Calculated properties

PBEsol on HSE06 geometries gives the (Hf$_{\mathrm{Al}}$ + Si$_{\mathrm{Al}}$) complex in wurtzite aluminium nitride (charge +1, spin 1/2, about C1 symmetry, nucleus: N with 1 Si at 1.73 Å, 2 Al at 1.92 to 1.94 Å and 1 Hf at 2.13 Å, 2.13 Å from the atom with the most spin) (remark: sensitive to the k-mesh) an isotropic ¹⁴N hfcc of 13.9 MHz, a ¹⁴N dipolar HFCC A$_{dip}$ (A∥ = A$_{iso}$ + 2A_dip) of 1.25 MHz, a ¹⁴N quadrupole coupling constant e²qQ/h of -1.03 MHz and a local spin population from Voronoi analysis of 0.057 electrons.